## L12 Pd3Sn [Pm-3m]
LAK results
computed band gap Eg: 0.00 eV